Simulation summary

Calculations on the gas-phase oxidative addition RhCl(PF3) + SiHCl3 → RhH(SiCl3)Cl(PF3) with ωB97M-V//ωB97X-D3(BJ) (remark: this method missed its lab check on transition metals' reaction enthalpies) yield an enthalpy change from reactants to products at 298 K of -168.6 kJ mol⁻¹, a free enthalpy of reaction Δ_rG at 100 °C and 1 bar of -101.3 kJ mol⁻¹, a free enthalpy of reaction Δ_rG at 200 °C and 1 bar of -82.4 kJ mol⁻¹, a free enthalpy of reaction Δ_rG at 300 °C and 1 bar of -63.7 kJ mol⁻¹ and a free enthalpy of reaction Δ_rG at 400 °C and 1 bar of -45.0 kJ mol⁻¹.
With ωB97M-V//ωB97X-D3(BJ), we obtain for the gas-phase abstraction Cu(P(CH3)3)(acac) + CH3 → Cu(P(CH2)(CH3)2)(acac) + CH4 (acac: acetylacetonate) (remark: this method missed its lab check on transition metals' reaction enthalpies) an enthalpy change from reactants to products at 298 K of -21.0 kJ mol⁻¹, a free enthalpy of reaction Δ_rG at 100 °C and 1 bar of -16.3 kJ mol⁻¹, a free enthalpy of reaction Δ_rG at 200 °C and 1 bar of -14.7 kJ mol⁻¹, a free enthalpy of reaction Δ_rG at 300 °C and 1 bar of -12.9 kJ mol⁻¹ and a free enthalpy of reaction Δ_rG at 400 °C and 1 bar of -11.1 kJ mol⁻¹.
Calculations on the gas-phase oxidative addition Ru(PhEt) + HF → RuH(PhEt)F (PhEt: ethylbenzene) with PBE0-D3(BJ)//ωB97X-D3(BJ) (ωB97X-V for some structures) (remark: the same calculation in ωB97M-V missed its lab check on transition metals' reaction enthalpies) yield an enthalpy change from reactants to products at 298 K of -160.2 kJ mol⁻¹.
Calculations on the formation of Ga(CH3CH)(C2H5)2 and NH3 from Ga(C2H5)3 and NH2 via gas-phase abstraction with PBE0-D3(BJ)//ωB97X-D3(BJ) yield an enthalpy change from reactants to products at 298 K of -57.1 kJ mol⁻¹.
Calculations on gas-phase ligand exchange between ScH2Cl and AlH3 to form ScH3 and AlH2Cl with PBE0-D3(BJ)//ωB97X-D3(BJ) (remark: not checked against measurements) yield an enthalpy change from reactants to products at 298 K of 69.8 kJ mol⁻¹.
Calculations on the gas-phase abstraction reaction between Rh(Me-amd)(CO)2 and fluorine atoms producing Rh(CH3NC(CH2)NCH3)(CO)2 plus HF (Me-amd: N,N'-dimethylacetamidinate) with r²SCAN-D4//ωB97X-D3(BJ) (remark: the same calculation in ωB97M-V missed its lab check on transition metals' reaction enthalpies) yield an enthalpy change from reactants to products at 298 K of -177.6 kJ mol⁻¹.
Calculations on the gas-phase ligand exchange Ir(CH3)3F3 + Al(CH3)3 → Ir(CH3)4F2 + Al(CH3)2F with PW6B95-D3(BJ)//ωB97X-D3(BJ) (remark: not checked against measurements; strong spin-orbit coupling is left out) yield an enthalpy change from reactants to products at 298 K of -157.5 kJ mol⁻¹.
With r²SCAN-D4//ωB97X-D3(BJ), we obtain for the gas-phase reaction TaI5 + CH3CH2OH → Ta(CH3CH2O)I4 + HI (remark: the same calculation in ωB97M-V missed its lab check on transition metals' reaction enthalpies) an enthalpy change from reactants to products at 298 K of -62.4 kJ mol⁻¹.